Simulation summary

Task: estimate the DD-RSH-CAM result for La on Zr's site in HfZrO4 (P21) (an ordered alloy).
Answer: off-centre displacement of the La atom at charge +1 0.09 Å

Task: estimate the CCSD(T)//ωB97X-D3(BJ) result for the gas-phase ligand-exchange reaction MoH3Cl + AlH3 → MoH4 + AlH2Cl (remark: not checked against measurements).
Answer: enthalpy change from reactants to products at 298 K -1.6 kJ/mol